DFT results

We ran transition-state theory on r2SCAN+rVV10 with PBEsol's prefactor on a lone Ru adatom on an Cr-doped Ru(0001) surface (1/4 of top-layer sites substituted) (remark: not checked against measurements; functionals disagree on its spin; the added element's arrangement is assumed) and found that its single-path hopping rate in the most favorable direction at 25 °C is 1.5e+06 s⁻¹, its single-path hopping rate in the most favorable direction at 100 °C is 2.7e+07 s⁻¹, its single-path hopping rate in the most favorable direction at 250 °C is 7.3e+08 s⁻¹ and its single-path hopping rate in the most favorable direction at 400 °C is 4.5e+09 s⁻¹.
When the (10$\bar{1}$0)-plane 180° domain wall of wz-Ga$_{0.750}$Sc$_{0.250}$N (IDB* zigzag inversion boundary, a single random decoration of 216 lattice sites) is calculated with LDA on r2SCAN+rVV10 geometries (remark: not checked against measurements; the path didn't fully converge), the mean ΔE$_{DW}$,mig (flat wall, single step) is 384 mJ/m².
We ran PBEsol (partly with r2SCAN force constants) + T-matrix and Boltzmann transport on Pb$_{\mathrm{C}}$ in 4H-SiC (4H, C h-site, charge state 0, defect density 1e20 cm-3, isotropic average) (remark: the same calculation in r2SCAN missed its lab check; from a small supercell, whose images affect the defect strongly) and found that its κ$_{lat}$ at 300 K with boundary scattering (L = 20 nm) is 23.6 W/(m K), its κ$_{lat}$ at 300 K with boundary scattering (L = 100 nm) is 48.7 W/(m K) and its κ$_{lat}$ at 300 K with boundary scattering (L = 1000 nm) is 75.2 W/(m K).
When polar orthorhombic (Pca21) Hf$_{0.5}$Zr$_{0.5}$O$_{2}$ with Ca on 3.12% of the cation sites and compensating vacancies on 1.56% of the O sites ((001) film with ε$_{xx}$ = ε$_{yy}$ = -3% in the film plane, one quasirandom Zr$_{16}$Hf$_{15}$CaO$_{63}$ supercell, monodomain, index 1 for the long axis, index 3 for the polarization direction relative to fluorite) is calculated with PBEsol (remark: not checked against measurements; functionals disagree widely), the 33 component of the piezoelectric stress tensor e is -0.38 C/m2.
When sphalerite-type AlN with In occupying 4.17% of the cation sublattice (relaxed lattice parameters and positions (zero stress), one Al$_{46}$In$_{2}$N$_{48}$ SQS, no configurational averaging) is calculated with HSE06 on r2SCAN+rVV10 geometries (remark: not checked against measurements), the relative energy (wurtzite phase = 0) is 47.9 meV per formula unit.
We ran HSE06 on N on S's site in free-standing monolayer GaS and found that its preferred charge state when the Fermi level lies at the middle of the band gap is -1 e, its upper limit of the stable charge-state range is 1 e and its q$_{min}$ (stable charge states) is -1 e.
We ran r²SCAN on an H atom (of a hydroxyl; nearest O at 1.019 and 1.59 Å; its O has Ga at 1.83 Å (which has 4 O), Ga at 1.93 Å (5 O)) at interstitial H (charge -1; as a hydroxyl; nearest metals Ga at 2.2 Å, Ga at 2.7 Å, Ga at 3.0 Å, Ga at 3.2 Å and Ga at 3.3 Å) in amorphous Ga$_{2}$O$_{3}$ (remark: such values missed their lab check, which had only other elements; a learned potential made the glass; metals trap two of the electrons, and in HSE06 such forms are almost never as stable as charge +1; includes a lasting rearrangement of the glass) and found that its NQCC C_Q for ²H is 0.165 MHz and its quadrupolar asymmetry is 0.11.
We ran PBEsol ΔSCF on r2SCAN+rVV10 geometries on a Hf atom (in C9H24HfN3; bonded to 3 N, and to 2 Ge of the surface) of the adsorbed product of the step Hf(NEtMe)4 → Hf(NEtMe)3* + NEtMe* on bare Ge(100) slab with p(2×2) dimer buckling (coverage 0.78 × 10¹⁴ cm⁻²) (remark: not checked against measurements; the product may have lower forms; less sure, as electrons probably drifted into a level that the hole pulls down; less sure for a transition metal in a compound) and found that its hafnium 4f7/2 photoemission binding-energy shift ΔE$_{b}$, referenced to Hf bound to 4 N in tetrakis(ethylmethylamino)hafnium gas is 0.49 eV.
We ran LAK on r2SCAN geometries on an In atom (bonded to 4 O at 2.07 to 2.11 Å) in amorphous In-Zn-O with In:Zn = 1:1 (no defects, quench #2) (remark: such values missed their lab check, which had only other elements; a learned potential made the glass) and found that its ¹¹⁵In quadrupolar coupling constant C_Q is 230 MHz.
We ran r²SCAN on an In atom (neighbours O at 2.03, 2.08, 2.10 and 2.44 Å; H at 1.78 Å; nearest metal Zn at 2.90 Å; 1.78 Å from the defect) at an O vacancy holding one H (charge +1; as H on metal; the missing O was bonded to 1 In, 1 Ga and 1 Zn; nearest metals Zn at 1.8 Å, Ga at 2.2 Å, In at 2.2 Å, Ga at 3.2 Å and Zn at 3.7 Å) in a-InGaZnO$_{4}$ (low density, 4.75 g/cc) (remark: such values missed their lab check, which had only other elements; a learned potential made the glass) and found that its ¹¹⁵In quadrupolar coupling constant C_Q is -233 MHz and its quadrupolar asymmetry is 0.52.
When a full inhibitor layer of pyridine (bound by pyridine → pyridine*) on a-SiO$_{2}$ (4.1 OH/nm²) (lateral cell area 1.45 nm², 2.1 molecules per square nanometre) is calculated with rev-vdW-DF2//r2SCAN+rVV10 (remark: r2SCAN+rVV10 missed its lab check on layers' densities and losses; one more molecule would fit; one patch of a glass that a learned potential made; the slab has a lower form; this layer may not form), the mean energy of reaction per molecule is -0.91 eV and the re-adsorption reaction energy of the least strongly bound molecule is -0.75 eV.
When the CH$_{2}$CH* → C$_{2}$H$_{2}$* + H* step on the Si-terminated IrSi(011) slab (axes b < a < c) is calculated with rev-vdW-DF2, the stretched C-H bond length in the TS geometry (bond breaking) is 1.60 Å, the magnitude of the imaginary frequency at the transition state in the rigid-slab approximation is 674 1/cm, the net adsorbate charge at the transition state from Bader analysis is -1.37 e and the ZPE correction to E$_{a}$,fwd is -0.14 eV.
We ran r²SCAN on an O atom (bonded to 2 Ga and 1 Zn; 3.86 Å from the defect) at an O vacancy (charge +2; the missing O was bonded to 1 Ga and 3 Zn; nearest metals Zn at 2.2 Å, Ga at 2.5 Å, Zn at 2.6 Å, Zn at 2.7 Å and Zn at 3.4 Å) in amorphous 1:3:6 indium-gallium-zinc oxide (remark: not checked against measurements; a learned potential made the glass; without the cell's charged background, about 0.2 eV higher per unit of positive charge; with the core hole its sign may differ) and found that its O 1s binding energy shift without final-state effects, relative to the O average in the defect-free film is -0.34 eV and its initial-state contribution to the O 1s binding energy shift, referenced to the same atom with no defect present is -0.07 eV.
When the aqueous cleavage of the Si-Si bond of Si(SiH3)2(OH)-SiH3 (a cluster model of silicon) by HF2⁻ (no further explicit waters, etchant at 1 mol/L, associative path) is calculated with r2SCAN-D4/SMD//B3LYP-D4 (remark: this method missed its lab check; with so few waters the separated reactants lie too high, so the etchant seems too reactive), the G$_{rel}$ of the reactant complex (RC) at 25 °C, with the infinitely separated reactants set to zero is -1.3 kJ mol⁻¹, the ΔG$_{TS1}$ referenced to the separate reactants (Si–F bond making and H transfer, T = 25 °C) is 56.4 kJ mol⁻¹, the free energy ΔG of the reaction intermediate referenced to infinitely separated reactants (adduct, 25 °C) is 21.1 kJ mol⁻¹, the Gibbs free energy of TS2 (Si–Si cleavage with 2 H transfers) relative to the separated reactants at 25 °C is 63.1 kJ mol⁻¹ and the ΔG(separated reactants → product complex) at 25 °C is -97.4 kJ mol⁻¹.
We ran PBE0-D3(BJ)/SMD//B3LYP-D4 on the aqueous cleavage of the Si-Ge bond of SiH2(GeH3)-GeH3 (a cluster model of SiGe) by NH2O⁻ (3 further explicit waters, etchant at 1 mol/L, associative path) (remark: this method missed its lab check; ωB97M-V's barriers for Ge and SiGe are far above those from measured etch rates) and found that its maximum Gibbs energy rise from the reactants or any minimum to a later transition state at 25 °C is 62.1 kJ mol⁻¹ and its log10 of the Eyring rate constant per bond (s⁻¹) at 25 °C and 1 M etchant is 1.9.
When gaseous AlH (name: aluminium monohydride) is calculated with ωB97M-V//ωB97X-D3(BJ), the energy of the optimised cation relative to the vertically ionised molecule is 0.00 eV.
When the ligand redistribution InF₃(g) + Al(CH₃)₂Cl(g) → InClF₂(g) + Al(CH₃)₂F(g) is calculated with ωB97M-V//ωB97X-D3(BJ) (remark: not checked against measurements), the enthalpy of reaction at 298 K is -83.9 kJ mol⁻¹, the ΔG of reaction at 100 °C and 1 bar is -87.5 kJ mol⁻¹, the ΔG of reaction at 200 °C and 1 bar is -88.3 kJ mol⁻¹, the ΔG of reaction at 300 °C and 1 bar is -89.2 kJ mol⁻¹ and the ΔG of reaction at 400 °C and 1 bar is -90.1 kJ mol⁻¹.
We ran a collision-limit estimate on ωB97M(2)//PBE0-D3(BJ) on the gas-phase reaction Pt(MeCp)2 → Pt(MeCp) + MeCp (remark: not checked against measurements) and found that its log10 of the upper-bound first-order rate constant (s⁻¹) in the high-pressure limit at 200 °C is -18.7, its log10 of the upper-bound first-order rate constant (s⁻¹) in the high-pressure limit at 300 °C is -11.7 and its log10 of the upper-bound first-order rate constant (s⁻¹) in the high-pressure limit at 400 °C is -6.8.
We ran LDA on polar orthorhombic (Pca21) ZrO2 with Ce on 6.25% of the cation sites (stress-free, one quasi-random Zr30Ce2O64 cell, uniform polarization reversal with oxygen crossing the cation planes, through Pbcm) (remark: the same calculation in r2SCAN+rVV10 missed its lab check; real films switch at far lower fields) and found that its intrinsic coercive field from max. dE/dP along the path, forward switching is 13.9 MV/cm and its homogeneous-switching coercive field from the path's steepest slope, backward is 13.9 MV/cm.
We ran harmonic transition-state theory on optB88-vdW//rev-vdW-DF2 on SiClCH₃(a) → SiCH₃(a) + Cl(a) on NiSi(111)-Ni/Si (remark: the same calculation in rev-vdW-DF2 missed its lab check on barriers) and found that its log10 of the rate constant of the forward reaction in s⁻¹ at 200 °C is 8.9, its log10 of the rate constant of the forward reaction in s⁻¹ at 300 °C is 9.6, its log10 of the rate constant of the forward reaction in s⁻¹ at 400 °C is 10.0 and its log10 of the reverse reaction rate per site in s⁻¹ at unit coverages and 300 °C is 2.9.
We ran HSE06 on r2SCAN geometries on an O atom (bonded to 2 In, 1 Ga and 1 Zn; 3.03 Å from the defect) at an O vacancy holding two H (charge +2; as one H on metal and a hydroxyl; the missing O was bonded to 1 In, 1 Ga and 2 Zn; nearest metals Zn at 1.7 Å, Ga at 2.0 Å, Zn at 2.1 Å, In at 3.0 Å and Ga at 3.4 Å) in amorphous 3:1:2 indium-gallium-zinc oxide (remark: such values missed their lab check; a learned potential made the glass; includes a lasting rearrangement of the glass) and found that its C_Q(¹⁷O) is 3.84 MHz.
We ran HSE06-D3//r2SCAN+rVV10 on NH$_{2}$/r-TiO$_{2}$(110) (clean) (non-dissociative adsorption, θ = 0.87 nm⁻²) (remark: not checked against measurements; depends on the slab's thickness) and found that its adsorption energy, defined as E(adsorbate/surface) − E(surface) − E(free adsorbate) is -1.22 eV.
We ran ωB97M-V without VV10//ωB97X-D3(BJ) on gaseous MoCl4(PMe3)2 (name: tetrachlorobis(trimethylphosphine)molybdenum) (remark: not checked against measurements) and found that its static isotropic electronic polarizability α$_{iso}$ is 34.4 Å^3.
We ran harmonic transition-state theory on RPBE//rev-vdW-DF2 on the reaction Al(N(CH3)3)* → Al* + N(CH3)3* on Al-terminated γ-TiAl(110) (remark: may include the slab's own magnetism) and found that its log10 of the rate constant of the forward reaction in s⁻¹ at 200 °C is 6.7, its log10 of the rate constant of the forward reaction in s⁻¹ at 300 °C is 7.8, its log10 of the rate constant of the forward reaction in s⁻¹ at 400 °C is 8.7 and its log10 of the reverse reaction rate per site in s⁻¹ at unit coverages and 300 °C is 10.3.